First-principles data

Q: What does DFT-PBEsol give for Pd$_2$TiTe$_2$ (palladium titanium telluride) (space group No. 115)?
A: The optical permittivity ε$_{opt}$ is 22.22, the lowest optical phonon frequency ω$_{opt}$(Γ) is 73 cm^-1, the maximum zone-center phonon frequency with LO-TO splitting is 253 cm^-1, the mean Born effective charge Z* of palladium is -1.94 e and the largest principal refractive index is 4.85.

Task: estimate the DFT-r2SCAN result for lanthanum sulfide iodide (space group No. 59).
Answer: optical permittivity ε$_{opt}$ 4.24

Task: estimate the DFT-r2SCAN result for β-boron trioxide.
Answer: optical permittivity ε$_{opt}$ 2.89, lowest optic-mode frequency ω$_{opt}$,min 289 cm^-1, maximum zone-center phonon frequency with LO-TO splitting 1537 cm^-1 and width of the range with a negative dielectric constant within the 770–1250 cm⁻¹ window 120 cm^-1

Task: estimate the DFT-r2SCAN result for silver iodide (space group No. 156).
Answer: optical permittivity ε$_{opt}$ 5.30, lowest optical phonon frequency ω$_{opt}$(Γ) 16 cm^-1, maximum zone-center phonon frequency with LO-TO splitting 130 cm^-1 and average frequency ω$_{avg}$ of the polar lattice vibrations 28 cm^-1
Measurements on AgI (zinc blende, F-43m) find an electronic permittivity of 4.72.